First-principles data

Formula & Space group & Case & Theory & Sn Mössbauer isomer shift with respect to CaSnO$_3$ or SnO$_2$ [mm/s] & Quadrupole splitting ΔE$_Q$ of Sn [mm/s] & Main component V$_{zz}$ of the EFG tensor at Sn [×10²¹ V/m²] & Sn-site field-gradient asymmetry parameter \\
\hline
As1 Sc4 Sn1 Te2 & P2/m & 119Sn Mössbauer spectrum & r2SCAN & 1.92 & 0.14 & -1.72 & 0.12 \\
HfTiSnC & P-3m1 & 119Sn Mössbauer spectrum & r2SCAN & 2.03 & 2.40 & -29.0 & 0.00 \\
La2Pd2Sn & Immm & 119Sn Mössbauer spectrum & r2SCAN & 1.70 & 0.64 & -7.04 & 0.76 \\
Au3 P7 Sn1 & P2$_1$/m & 119Sn Mössbauer spectrum & r2SCAN & 1.81 & 0.73 & -8.71 & 0.33 \\
Cu6 Ga6 Sn1 & Immm & 119Sn Mössbauer spectrum & r2SCAN & 3.22 & 0.20 & -2.22 & 0.66 \\
Br7 Cs2 In1 Sn2 & I4/mmm & 119Sn Mössbauer spectrum & r2SCAN+rVV10 & 4.06 & 0.05 & -0.61 & 0.00 \\
La1 Pd5 Sn2 & Immm & 119Sn Mössbauer spectrum & r2SCAN & 1.80 & 1.99 & -24.0 & 0.10 \\
Ba4 P1 Sn1 & P4/mmm & 119Sn Mössbauer spectrum & r2SCAN & 1.88 & 0.03 & -0.33 & 0.00 \\